DFT results

According to CCSD(T)//ωB97X-D3(BJ), the gas-phase dissociative ionization e⁻ + AsH2(OiPr) → AsH2⁺ + OiPr + 2 e⁻ (remark: not checked against measurements) has a thermochemical threshold at 0 K of 12.27 eV.